Simulation summary

Compound, Symmetry, Method, Anisotropic Migdal–Eliashberg critical temperature T_c calculated with r²SCAN [K]
TiHS, P-6m2, anisotropic Eliashberg theory in r2SCAN, 14.2
NbV₂C, Cmcm, anisotropic Eliashberg theory in r2SCAN, 0.0
Pd5Ge, C2/m, anisotropic Eliashberg theory in r2SCAN, 0.0